Calculated properties

- a-InGaZnO$_{4}$ (cooling rate 270 K/ps), O atom (bonded to 2 In, 1 Ga and 1 Zn at 1.85 to 2.27 Å), defect-free, quenched sample 3: DFT-r2SCAN (remark: such values missed their lab check; a learned potential made the glass) NQCC C_Q for ¹⁷O -2.15 MHz, electric field gradient asymmetry parameter 0.07